Simulation summary

| Formula | Symmetry | Method | Bulk modulus B [GPa] |
|---|---|---|---|
| rhombohedral LaYO3 | R-3 | MACE-MPA-0 (machine-learned potential) | 117 |
| monoclinic Al3PAs2 | C2/m | SevenNet-l3i5 (machine-learned potential) | 86 |
| tetragonal MoGeSi | P4/nmm | PET-OMat-S (machine-learned potential) | 161 |
| AlInO2 | I4mm | MACE-MPA-0+D3(BJ) (machine-learned potential) | 104 |